Simulation summary

Task: estimate the r2SCAN+rVV10//rev-vdW-DF2 result for CH2CH* dissociation to CH2C* + H* at the (10-15) surface of ruthenium (remark: not checked against measurements).
Answer: reaction energy (each species adsorbed separately) -0.69 eV